First-principles data

Formula; Symmetry; System; Method; Remark; Work function [eV]
Cs3 O4 Pt1 (100); I4/mmm, no. 139; thickness t = 16.8 Å; PBEsol; -; 4.29
Fe1 P1 Pd1 (100); P4/nmm, no. 129; thickness t = 10.8 Å; LDA; doubtful; 5.12
Ge1 Ti3 (001); Cmcm, no. 63; thickness t = 9.1 Å; PBEsol; -; 4.28
Hf3TaFe4; P4/mmm; (110) surface, 6.5 Å film; PBEsol; -; 4.41
CaIr2In7; I4/mmm; (100) surface, 9.1 Å film; PBEsol; -; 4.10
Au3 Bi1 Mg2 (110); P4/mmm, no. 123; thickness t = 4.7 Å; HSE06; doubtful; 3.89
Ag1 Ga1 Sc2 (110); P4/mmm, no. 123; thickness t = 4.7 Å; HSE06; -; 3.87
Cu2 Ge2 Ni3 (0001); R3̄m, no. 166; thickness t = 12.3 Å; HSE06; -; 4.11
Hf1 Mn1 Rh1 Ti1; -; (110)-oriented film, ca. 9 Å thick, outermost manganese exchanged for cobalt; HSE06; -; 4.28
hexagonal UPt₃ (0001); -; thickness t = 9.9 Å; PBEsol; -; 4.45
Ba2Sr8Mg; C2/m; (110) surface, 6.1 Å film; HSE06; -; 2.41
RuPt5Pd4; P4/mmm; (110) surface, 5.8 Å film; HSE12s; -; 5.34
In1 Mg1 Zn1; -; (112̄0)-oriented film, ca. 9 Å thick, outermost indium exchanged for thallium; HSE06; -; 4.06
Al1 Ca1 Pt1 (100); Pnma, no. 62; thickness t = 14.2 Å; HSEsol; -; 4.12
Mn1 V10 (100); C2/m, no. 12; thickness t = 6.9 Å; OFR2; -; 3.87
LaCr2P2; I4/mmm; (101) surface, 7.1 Å film; HSE06; doubtful; 4.10
Ge1 Ni5 (110); Cmme, no. 67; thickness t = 8.1 Å; HSEsol; doubtful; 4.71
B2 Ba1 Ir2 (101); I4/mmm, no. 139; thickness t = 11.1 Å; rSCAN; -; 4.30
Nb5 V1 (110); C2/m, no. 12; thickness t = 9.2 Å; HSE06; -; 3.53
Ir1 Mg1 Ru1 Ta1 (110); F4̄3m, no. 216; thickness t = 15.4 Å; HLE16; -; 4.69
Ti3GaAl2; -; (100) film, about 8 Å thick ({112} on the underlying tetragonal axes), with Ge for the outermost Al; PBEsol; -; 3.96
Ag1 Au1 Mn1 (110); I4mm, no. 107; thickness t = 11.8 Å; PBEsol; -; 4.71
Co1 Ti1 (100); Pnma, no. 62; thickness t = 13.0 Å; HSE06; -; 3.42
Hf4C2AsTe; P-6m2; (11-20) surface, 8.6 Å film; HSE06; -; 3.92